Simulation summary

## Y₆WTe₂ (yttrium tungsten telluride) (P6̄2m)
r2SCAN+rVV10 results
ρλ product along the least favorable axis: 34.2 ×10⁻¹⁶ Ω m²

## InICl₂ (P1̄)
r2SCAN+rVV10 results
dNN(In–Cl): 2.55 Å
dNN(In–I): 2.87 Å

## KCdGeP₂ (P1̄)
r2SCAN+rVV10 results
avg. Bader charge (K): 0.80 e
avg. Bader charge (Cd): 0.51 e
avg. Bader charge (Ge): 0.50 e
avg. Bader charge (P): -0.91 e

## BaCu₂SnGe (barium copper tin germanide) (P4/nmm)
r2SCAN results
electric field gradient Vzz at Ge: 1.79 ×10²¹ V/m²
η of the EFG at Ge: 0.00
abs(CQ) for Ge: 8.47 MHz
highest pure quadrupole resonance frequency of germanium: 1.41 MHz